{"formula": "RbNaS", "sg": "P4/nmm", "case": "(100) surface, slab thickness = 7.0 Å", "xc": "r2SCAN meta-GGA", "CBM depth below vacuum [eV]": 1.6}
{"formula": "La3Te2S", "sg": "P-3m1", "case": "(11-20) surface, slab thickness = 8.6 Å", "xc": "DFT-LDA", "DOS within ~0.2 eV of E_F [states/eV per atom]": 0.653}
{"formula": "TiPd4", "sg": "I4/m", "case": "(110) surface, slab thickness = 13.1 Å", "xc": "WC", "DOS within ~0.2 eV of E_F [states/eV per atom]": 0.913}
{"formula": "Pt3Pd13", "sg": "Amm2", "xc": "HSE12", "DOS within ~0.4 eV of E_F [states/eV per atom]": 1.104}